DFT results

## diamond cubic Si (space group Fd-3m), Te on Si's site next to interstitial F, charge +1, C3v symmetry, local vibrational mode: the only one, mainly a stretch of Si-F
r2SCAN meta-GGA results
ν$_{harm}$: 614 cm-1
ω$_{harm}$ (64-site cell, 1 k-point): 606 cm-1
harmonic wavenumber for ²⁸Si → ³⁰Si substitution at a site 1.70 Å from the F atom of the defect: 607 cm-1

## α-cristobalite SiO$_{2}$(101) slab bearing 4.9 single silanols (≡Si-OH) per square nanometer of surface, band of the O-H stretch of weakly hydrogen-bonded OH bonded to Si (one mode per cell) at the reacting site after the step O-H* + SiMe2(NMe2)2 → O-SiMe(NMe2)2* + CH4, 1.6 nm² supercell
DFT (PBEsol) results
remark: such values missed their lab check in r2SCAN+rVV10; the product may have lower forms
ν̃_harm: 3572 cm-1